Calculated properties

r2SCAN ΔSCF on r2SCAN+rVV10 geometries gives a C atom (bonded to H and 2 C, and to Si of the surface) of intact adsorbed CoCp(CO)2 on clean Si(100)-p(2×2) with buckled dimers (θ = 0.85 nm⁻²) (remark: its lab check passed, but had no case like this; partly dissociated, with a bond stretched by over 18%) a core-level C 1s binding energy (from the vacuum level of the adsorbate-free surface, calibrated to one measured line) of 289.55 eV. RPBE ΔSCF on r2SCAN+rVV10 geometries gives a C atom (bonded to O and 2 C, and to W of the surface) of intact adsorbed acetone on bare W(110) slab (θ = 0.88 nm⁻²) (remark: its lab check passed, but had no case like this) a core-level C 1s binding energy (from the Fermi level, calibrated to one measured line) of 285.12 eV. r2SCAN ΔSCF on r2SCAN+rVV10 geometries gives a surface C atom (bonded to 3 H, and to F of the adsorbate; 0.9 Å below the adsorbate-free surface's top heavy atom) beside reacted XeF2 (split into Xe (with no bond to the surface), F (on Si) and CH3F (with CH3 from the slab, with no bond to the surface)) on α-cristobalite SiO2(101) slab terminated by 2.4 Me3SiO and 2.4 OH groups per nm² of surface (θ = 0.61 nm⁻²) (remark: its lab check passed, but had no case like this; one of several forms of this termination; other products may be lower) a core-level C 1s binding energy (from the vacuum level of the adsorbate-free surface, calibrated to one measured line) of 292.08 eV. RPBE ΔSCF on r2SCAN+rVV10 geometries predicts that a C atom (bonded to 3 H and O; one of 4 alike) of intact adsorbed Hf(OMe)4 on bare Mo(110) (coverage 0.89 per nm²) (remark: its lab check passed, but had no case like this) has a core-level C 1s binding energy (from the Fermi level, calibrated to one measured line) of 286.05 eV. r2SCAN ΔSCF on r2SCAN+rVV10 geometries gives a C atom (bonded to 3 H and N; one of 9 alike) of intact adsorbed Ta(NMe2)5 on bare Rh(111) slab (θ = 1.01 nm⁻²) (remark: its lab check passed, but had no case like this; at best metastable, as a reacted form is lower; the hole is probably overscreened in this small cell; a charge-transfer final state, so the main line may lie higher) a core-level C 1s binding energy (from the Fermi level, calibrated to one measured line) of 285.68 eV. PBEsol ΔSCF on r2SCAN+rVV10 geometries predicts that a C atom (in C4F5; bonded to 2 C and F) of reacted hexafluorobutadiene (split into C4F5 (on Ti) and F (on Ti)) on pristine TiN(100) (θ = 0.86 nm⁻²) (remark: its lab check passed, but had no case like this; other products may be lower) has a core-level C 1s binding energy (from the Fermi level, calibrated to one measured line) of 287.23 eV. r2SCAN ΔSCF on r2SCAN+rVV10 geometries predicts that a C atom (bonded to 3 H and C; one of 3 alike) of intact adsorbed AlEt3 on amorphous InGaZnO4 with 6.9 OH per nm² (coverage 0.86 per nm²) (remark: its lab check passed, but had no case like this; one small patch, and a learned potential made the glass; the surface is metastable, as it has a lower form; at best metastable, as a reacted form is lower) has a core-level C 1s binding energy (from the vacuum level of the adsorbate-free surface, calibrated to one measured line) of 289.07 eV. HSE06 ΔSCF on r2SCAN+rVV10 geometries predicts that a C atom (bonded to 3 H and C; one of 2 alike) of intact adsorbed iPrOH on bare Ge(100), with buckled dimers (p(2×2)) (coverage 0.78 per nm²) has a core-level C 1s binding energy (from the vacuum level of the adsorbate-free surface, calibrated to one measured line) of 289.80 eV. PBEsol ΔSCF on r2SCAN+rVV10 geometries gives a C atom (bonded to H, 2 C and Ru; one of 5 alike) of intact adsorbed RuCpEt(CO)2 on amorphous Al2O3 surface at a coverage of 7.2 OH per nm² (θ = 0.90 nm⁻²) (remark: its lab check passed, but had no case like this; one small patch, and a learned potential made the glass; the surface is metastable, as it has a lower form) a core-level C 1s binding energy (from the vacuum level of the adsorbate-free surface, calibrated to one measured line) of 290.36 eV. RPBE ΔSCF on r2SCAN+rVV10 geometries predicts that a C atom (in C2F3O; bonded to 3 F and C) of reacted CF3COOH (split into OH (on Co and Si) and C2F3O (on Co and Si)) on clean CoSi2(111) surface with Si–Co–Si trilayer termination (θ = 0.91 nm⁻²) (remark: its lab check passed, but had no case like this; other products may be lower) has a core-level C 1s binding energy (from the Fermi level, calibrated to one measured line) of 291.01 eV. RPBE ΔSCF on r2SCAN+rVV10 geometries gives a C atom (bonded to 2 H and 2 C; 4.1 Å above the adsorbate-free surface's top heavy atom) of intact adsorbed Ru(EtCp)2 on Ir(111) slab with a p(2×2) array of O adatoms in threefold fcc positions (¼ monolayer) (θ = 0.98 nm⁻²) (remark: its lab check passed, but had no case like this; partly dissociated, with a bond stretched by over 18%; the hole is probably overscreened in this small cell; a charge-transfer final state, so the main line may lie higher) a core-level C 1s binding energy (from the Fermi level, calibrated to one measured line) of 285.91 eV. r2SCAN ΔSCF on r2SCAN+rVV10 geometries gives a C atom (in CF; bonded to F, and to Ru of the surface) of reacted CF3 (split into CF (on Ru) and 2 × F (on Al and Ru)) on pristine RuAl(110) (θ = 1.00 nm⁻²) (remark: its lab check passed, but had no case like this; other products may be lower) a core-level C 1s binding energy (from the Fermi level, calibrated to one measured line) of 285.91 eV. RPBE ΔSCF on r2SCAN+rVV10 geometries predicts that a C atom (bonded to H, 2 C and Ru, and to 3 Ru of the surface) of intact adsorbed Ru(EtCp)2 on bare Ru(0001) slab (θ = 0.99 nm⁻²) (remark: its lab check passed, but had no case like this; at best metastable, as a reacted form is lower) has a core-level C 1s binding energy (from the Fermi level, calibrated to one measured line) of 285.63 eV. HSE06 ΔSCF on r2SCAN+rVV10 geometries gives a C atom (bonded to H, 2 C and Ru; one of 7 alike) of intact adsorbed Ru(EtCp)2 on clean monoclinic HfO2(-111) surface (θ = 0.76 nm⁻²) (remark: its lab check passed, but had no case like this) a core-level C 1s binding energy (from the vacuum level of the adsorbate-free surface, calibrated to one measured line) of 290.09 eV. r2SCAN ΔSCF on r2SCAN+rVV10 geometries predicts that a C atom (bonded to 3 H and N; one of 8 alike) of gaseous tetrakis(dimethylamido)tin (Sn(NMe2)4) (molecule in isolation) has a core-level C 1s binding energy (from the vacuum level, calibrated to one measured line) of 290.97 eV, a core-level C 1s binding-energy shift (relative to C bonded to 4 H in gaseous CH4) of 0.13 eV, an initial-state part of the C 1s shift (relative to C bonded to 4 H in gaseous CH4) of 0.99 eV and a final-state (screening) part of the C 1s shift (relative to C bonded to 4 H in gaseous CH4) of -0.86 eV. PBEsol ΔSCF on r2SCAN+rVV10 geometries gives a C atom (bonded to 3 H and N; one of 2 alike) of intact adsorbed 1,3-dimethylimidazol-2-ylidene on bare Cu(111) slab (θ = 1.14 nm⁻²) (remark: its lab check passed, but had no case like this; the hole is probably overscreened in this small cell) a core-level C 1s binding energy (from the Fermi level, calibrated to one measured line) of 286.13 eV.